Computed values

Al1 F6 Li1 Rb2 (Fm-3m) was studied in DFT-PBEsol, where its calculated smallest direct gap equals 7.523 eV.
Ca2 I1 P1 (R3m) was studied in hybrid DFT (HSE06), where its calculated smallest direct gap equals 2.809 eV.
Within LAK, O1 Te1 Zr1 (P4/nmm) is found to have a calculated smallest direct gap of 1.294 eV.
O3 Sc1 Y1 (P21/m) (with the lattice vectors of LaScO3) was studied in evGW0@r2SCAN, where its calculated smallest direct gap equals 5.108 eV.
Within TASK, Al1 As4 B1 In2 (Amm2) is found to have a calculated smallest direct gap of 0.224 eV.
Within LDA (VWN), Be4Se3O (P-43m) is found to have a calculated smallest direct gap of 1.611 eV.
Lu2O2Se (P-3m1) (on the lattice of Y2O2Se) was studied in DFT (r2SCAN), where its calculated smallest direct gap equals 2.368 eV.
Cd4Zn4S5Se3 (R3m) (on the lattice of Mg4Zn4S5Se3) was studied in HISS, where its calculated smallest direct gap equals 2.246 eV.
N1 O2 (Im-3) (P = 1 GPa) was studied in DFT (LDA), where its calculated smallest direct gap equals 2.767 eV.
Within hybrid DFT (HSE06), H1 Na1 Se1 Zn1 (R-3m) (+0.75% biaxial strain parallel to (11-20)) is found to have a calculated smallest direct gap of 3.286 eV.
Cs1 Sb1 Zn1 (P63/mmc) was studied in M06-SX, where its calculated smallest direct gap equals 0.956 eV.
Cl3 K1 Rb2 (P-3m1) (with the lattice vectors of Rb2KBr3) was studied in DFT (r2SCAN), where its calculated smallest direct gap equals 5.198 eV.
Ba2 Mg2 O1 Sb2 (P63/mmc) was studied in N12-SX, where its calculated smallest direct gap equals 1.894 eV.
Bi1 Ir2 Sb1 Ti2 (P-4m2) was studied in hybrid DFT (HSE06), where its calculated smallest direct gap equals 1.670 eV.
Within hybrid DFT (HSE06), Cu3VS3Se (R3m) is found to have a calculated smallest direct gap of 2.306 eV.
Within GW (G₀W₀@HSE06), Sr4HfGe3O12 (P-1) is found to have a calculated smallest direct gap of 4.974 eV.